Formula	Symmetry	Case	Method	Remark	Result
Ga8P3As5	R3m	neutral P_Ga defect (site 5 of 8), 48-atom cell, μi = μi(pure element)	MACE-MPA-0 (machine-learned potential)	-	E_f 2.16 eV
Hf6FeSn2	P-62m	-	vdW-DF3-opt1	-	calculated E_gap 0.00 eV
Ca4Ag2ZnGa	R-3m	(11-20) surface, 5.1 Å film	GAM	doubtful: it includes the strain energy of another functional's geometry	surface energy per unit area 0.67 J/m²
NbIr3	Pm-3m	Zn substituting for Ir, 1 in 24	DFT (PBEsol)	-	mean density of states in a window of roughly ±0.4 eV centred on EF 0.431 states/eV per atom
Na3TeF	Pm-3m	-	WC	-	calculated E_gap 2.22 eV
Ba3EuH4Cl4	I4mm	-	PET-OMat-S (machine-learned potential)	-	speed of sound (shear waves, polycrystal) 2.027 km s⁻¹; θD from the mean sound velocity 237.1 K
CsAsH	C2/m	Si_As defect, site fraction 1/12	DFT (PBEsol)	-	net magnetic moment of the simulation cell (spin only) 1 Bohr magnetons; largest single-site spin moment (m_max) 0.056 Bohr magnetons
Ti4InC2P	P-6m2	-	PET-OMat-S (machine-learned potential)	-	elastic stiffness constant C44 99.68 GPa; Poisson's ratio (Voigt–Reuss–Hill average) 0.224; longitudinal acoustic velocity (polycrystalline average) 7.022 km s⁻¹; speed of sound (shear waves, polycrystal) 4.189 km s⁻¹; θD from the mean sound velocity 573.9 K
Nb3Mo4	R3m	neutral Mo vacancy (next to 7 Mo and 7 Nb), 28-atom cell, Mo-rich	r2SCAN+SOC	doubtful	E_f 4.62 eV
Ba3Ge4	Immm	-	r2SCAN+SOC	-	mean density of states in a window of roughly ±0.2 eV centred on EF 0.491 states/eV per atom
CuAuO2	P63/mmc	(10-10) surface, 7.7 Å film	hybrid DFT (HSE06)	doubtful: it includes the strain energy of another functional's geometry	surface energy per unit area 0.37 J/m²
PbGeGa2F10	C2	-	hybrid DFT (HSE06)	-	electron effective mass 0.60 m_e